First-principles data

- SrCu3Ge2 in C2/m, (100) surface, 14.2 Å film: HSE density of states within about 0.2 eV of the Fermi level 0.224 states/eV per atom
- Cu3TiZn4 in No. 123, palladium dopant on a copper site (site 3 of 3), 1 out of 12: HISS density of states within about 0.4 eV of the Fermi level 0.365 states/eV per atom
- Y6RuIn2 in P-62m, neutral In-on-Ru antisite, 54-atom cell, from the pure elements: PET-OMAD-S (machine-learned potential) defect formation energy 0.32 eV
- Ti6SiC2N2 in C2/m: PET-MAD-S 1.6 (machine-learned potential) bulk modulus 185 GPa
- wolframite-type MoNiO4, chromium dopant on a nickel site, 1 out of 4: r²SCAN+rVV10 (remark: not the ground state) net spin moment of the cell 8 μB, largest spin moment on one atom 2.473 μB
- AgAu8In2 in No. 71, (001) face, 17.7-Å-thick slab: optPBE-vdW density of states within about 0.2 eV of the Fermi level 0.333 states/eV per atom
- CoGe4Mo in No. 26, (110) face, 9.5-Å-thick slab: HISS density of states within about 0.2 eV of the Fermi level 0.300 states/eV per atom
- Ca3GaIn2Mg3 in No. 189: HSE12 theoretical band gap 0.00 eV
- cubic BaNbO3, tantalum dopant on a niobium site, 1 out of 8: rSCAN (remark: doubtful: the k-mesh, or the interpolation on it, may be too coarse) density of states within about 0.4 eV of the Fermi level 0.283 states/eV per atom
- HfTe6Ti2 in No. 163: r²SCAN+D3(BJ) density 6.796 g/cm³, mean distance to the nearest neighbour 2.788 Å, lattice constant a 6.667 Å, lattice constant c 13.20 Å, mean distance from Te to its 3 nearest neighbours 2.803 Å
- BiNb5 in No. 65, (100) face, 6.9-Å-thick slab: HSE theoretical band gap 0.00 eV
- CoPTe in No. 29, (010) face, 17.4-Å-thick slab: GGA-PBEsol surface energy 0.81 J/m²
- Ce3S8Sn in No. 221: GGA-PBEsol (remark: doubtful: the cell and its end members may not have kept one structure) energy of mixing from CeS2 and SnS2 in the Fm-3m structure 13.68 meV/atom
- CMo6N7Nb2 in No. 156, bismuth dopant on a molybdenum site (site 2 of 6), doped with 16.7% bismuth: GGA-PBEsol density of states within about 0.4 eV of the Fermi level 0.346 states/eV per atom
- BiGaSb2Te6 in No. 1, neutral tellurium-site vacancy (next to 2 Ga), vs. pure elements, 30 atoms/cell: MACE-MPA-0+D3(BJ) (machine-learned potential) defect formation energy 1.13 eV
- CeO6Ti2 in No. 162: r²SCAN theoretical smallest direct gap 1.874 eV [lab value: CeO6Ti2 (C2/m): band gap = 2.7 eV]
- MgSe3Zn2 in No. 119, (100) face, 8.1-Å-thick slab: HSE03 theoretical band gap 2.93 eV
- hexagonal H3O3Y, (10-10) face, 10.8-Å-thick slab: N12-SX theoretical band gap 5.39 eV
- CrF5 in No. 15, chlorine dopant on a fluorine site (site 2 of 3), 1 out of 30: LDA+U (remark: doubtful: the cells may be in different spin or electronic states, so their differences needn't come from the stated change) largest spin moment on one atom 1.170 μB
- LuSn2 in Cmcm, (001) surface, 10.6 Å film: HSE12 theoretical band gap 0.00 eV
- IrZnZr2 in No. 11: WC density of states within about 0.2 eV of the Fermi level 0.522 states/eV per atom
- GeHfNi in No. 62: GGA-PBEsol volume 14.9 Å³ per atom
- Al2AuPt in No. 14: r²SCAN (remark: doubtful: the k-mesh, or the interpolation on it, may be too coarse) lattice constant a 6.963 Å, lattice constant b 6.391 Å, lattice constant c 5.889 Å
- LiNi2P2 in No. 139, neutral phosphorus-site vacancy, supercell of 25 atoms: PBEsol+DMFT largest lasting moment of a d shell in the paramagnet 0.074 μB, largest instantaneous moment of a d shell 1.001 μB